Calculations on Pt2GeSi in Pmn21 (+1% biaxial strain in the (010) plane) with DFT-PBEsol yield a DOS near EF (about ±0.2 eV) of 0.240 states/eV per atom, a strain energy Es of 2.367 meV/atom and an avg. in-plane stress (+ = tension) of 2.299 GPa.
With DFT (LDA), we obtain for chalcopyrite magnesium silicon nitride ((001) biaxial strain, ε∥ = -3.6%, ε⊥ = 0) a strain energy Es of 38.99 meV/atom and an avg. in-plane stress (+ = tension) of -17.90 GPa.